DFT results

We ran DFT-HSE06 on C_S in ordered GeSe0.75S0.25 (space group P-1) (ordered alloy) (remark: may be too deep; a charge may not be stable; a less sure level) and found that its transition level above valence band (0/-1) is 0.29 eV and its transition level below conduction band (0/-1) is 1.18 eV.
When substitutional Ag on the Ni site at the Σ5(310)[001] symmetric tilt grain boundary of CsCl-type NiAl (solute coverage of 1.29 nm⁻²) is calculated with DFT-r2SCAN, the shortest Ag-Al distance is 2.63 Å, the shortest Ag-Ni distance is 2.87 Å and the expansion normal to the boundary, relative to the clean one is 0.07 Å.
When the gas-phase reaction GaMe3 + NH3 → GaMe2(NH2) + CH4 is calculated with CCSD(T)//PBE0-D3(BJ) (remark: not checked against measurements), the reaction enthalpy at 298 K is -67.1 kJ/mol.
When the aqueous half-reaction [Cu(C6H4O2)(H2O)2] + e⁻ ⇌ [Cu(C6H5O2)(OH)]⁻ + H2O (ligand, in any protonation state: catecholate) is calculated with ωB97M-V/SMD//B3LYP-D4 with no outer waters and a literature proton hydration energy (remark: this method missed its lab check; the method's mean absolute error on like measurements is 0.49 V; a ligand is largely a radical, so the oxidation state is only formal), the standard reduction potential vs SHE is 0.37 V.